Compound & Symmetry & Case & Functional & Remark & Result \\
\hline
HfTiNS & R3m & - & vdW-DF3-opt1 & - & DOS near E_F (about ±0.2 eV) 0.621 states/eV per atom; Fermi-surface average of v_F 4.060 10⁵ m/s \\
SrZn2 & P4/nmm & on the lattice of SrAl2 & DFT-PBEsol & - & DOS near E_F (about ±0.2 eV) 0.690 states/eV per atom; orientationally averaged unscreened plasma frequency 4.478 eV; in-plane Drude plasma frequency 5.172 eV; c-axis Drude plasma frequency 2.579 eV; direction-averaged ρλ 14.20 10⁻¹⁶ Ω m²; ρλ figure of merit for basal-plane transport 10.68 10⁻¹⁶ Ω m² \\
SrMgZn2 & Amm2 & - & DFT-PBEsol & - & DOS near E_F (about ±0.2 eV) 0.538 states/eV per atom; Fermi-surface average of v_F 5.618 10⁵ m/s; Hill shear modulus 14.22 GPa; E_Hill 37.24 GPa; orientationally averaged unscreened plasma frequency 4.927 eV; direction-averaged ρλ 14.31 10⁻¹⁶ Ω m² \\
SnAgGe & F-43m & - & r2SCAN+rVV10 & - & DOS near E_F (about ±0.2 eV) 0.523 states/eV per atom \\
PbCdSn2Sb4 & I-4 & - & DFT-PBEsol & - & DOS near E_F (about ±0.2 eV) 0.433 states/eV per atom \\
La3Sb2Te & P-3m1 & - & SG4 & - & DOS near E_F (about ±0.2 eV) 0.360 states/eV per atom \\
Tl4H3F & I4/mmm & - & DFT-r2SCAN & - & DOS near E_F (about ±0.2 eV) 0.148 states/eV per atom \\
fluorite-type PtIn2 & - & +3% shear strain between [110] and [001] & HSEsol & - & DOS near E_F (about ±0.2 eV) 0.323 states/eV per atom; Fermi-surface average of v_F 13.34 10⁵ m/s; energy difference ΔE with respect to the unstrained lattice 2.812 meV atom⁻¹; shear stress component 1.410 GPa \\
CaCu4P2 & R-3m & - & DFT-PBEsol & - & DOS near E_F (about ±0.2 eV) 0.212 states/eV per atom; Hill shear modulus 35.97 GPa; E_Hill 96.85 GPa; elastic constant C11 204.0 GPa; elastic constant C12 97.02 GPa; elastic constant C13 54.59 GPa \\
Ru2W3CN4 & P3m1 & on the lattice of Ti2W3CN4 & DFT-PBEsol & - & DOS near E_F (about ±0.2 eV) 0.496 states/eV per atom \\
Sr2N2Cl & C2/c & -2% biaxial strain in the (001) plane & DFT-r2SCAN & - & DOS near E_F (about ±0.2 eV) 0.429 states/eV per atom; energy difference ΔE with respect to the unstrained lattice 4.799 meV atom⁻¹; mean biaxial stress (tension positive) -2.052 GPa \\
LuPt & Cmcm & - & WC & - & DOS near E_F (about ±0.2 eV) 0.625 states/eV per atom; Fermi-surface average of v_F 5.090 10⁵ m/s \\
VB2 & R-3m & - & DFT-r2SCAN & - & DOS near E_F (about ±0.2 eV) 0.183 states/eV per atom \\
CaCu2Au3 & P6/mmm & - & r2SCAN+SOC & - & DOS near E_F (about ±0.2 eV) 0.392 states/eV per atom \\
FeCo2PtN & P4/mmm & - & rVV10 & - & DOS near E_F (about ±0.2 eV) 0.839 states/eV per atom; spin polarisation near the Fermi level -62.82 %; maximum site-projected spin moment 2.674 μ_B \\
Sc3Pt2Mg & P4/mmm & - & DFT (LDA) & - & DOS near E_F (about ±0.2 eV) 0.734 states/eV per atom \\
CaLaIr & I4mm & on the lattice of CaLaNi & rSCAN & doubtful & DOS near E_F (about ±0.2 eV) 0.624 states/eV per atom; Fermi-surface average of v_F 2.265 10⁵ m/s \\
B2 CoGa & Pm-3m & +3% biaxial strain in the (111) plane & WC & - & DOS near E_F (about ±0.2 eV) 0.755 states/eV per atom; Fermi-surface average of v_F 2.538 10⁵ m/s \\
TaMoAs2 & Imm2 & -1% biaxial strain in the (100) plane & DFT (LDA) & - & DOS near E_F (about ±0.2 eV) 0.356 states/eV per atom; Fermi-surface average of v_F 4.813 10⁵ m/s; energy difference ΔE with respect to the unstrained lattice 3.225 meV atom⁻¹; mean biaxial stress (tension positive) -3.154 GPa \\
Ga2Al2NSb3 & Cm & - & DFT-r2SCAN & - & DOS near E_F (about ±0.2 eV) 0.111 states/eV per atom \\
Nb3Mo2Pd & P4/mmm & - & WC & - & DOS near E_F (about ±0.2 eV) 0.912 states/eV per atom \\
CrB-type CaSi & - & - & DFT (LDA) & - & DOS near E_F (about ±0.2 eV) 0.479 states/eV per atom; Fermi-surface average of v_F 3.700 10⁵ m/s \\
MoPdZn2 & P4/mmm & - & DFT-r2SCAN & - & DOS near E_F (about ±0.2 eV) 0.464 states/eV per atom; Fermi-surface average of v_F 5.801 10⁵ m/s; orientationally averaged unscreened plasma frequency 6.029 eV; in-plane Drude plasma frequency 6.210 eV; c-axis Drude plasma frequency 5.651 eV; direction-averaged ρλ 9.228 10⁻¹⁶ Ω m² \\
MgInP & P3m1 & - & DFT (LDA) & - & DOS near E_F (about ±0.2 eV) 0.168 states/eV per atom; Fermi-surface average of v_F 7.286 10⁵ m/s \\